Simulation summary

When ZrGeO4 (I41/a) is calculated with GGA-PBEsol, the calculated band-gap energy is 3.91 eV.
When the tetragonal AgInSe2 (110) surface (6.4 Å film) is calculated with HSEsol, the calculated band-gap energy is 2.23 eV. As measured, bulk AgInSe2 (chalcopyrite, I-42d) has a band gap of 1.24 eV (direct).
When the MnCoPdNi (110) surface (Pmm2) (6.3 Å film) is calculated with BLYP, the calculated band-gap energy is 0.00 eV.
We ran GGA-PBEsol on zircon-type HfSiO4 and found that its calculated band-gap energy is 5.38 eV. In the lab, HfSiO4 (amorphous) shows a band gap of 6.0 eV.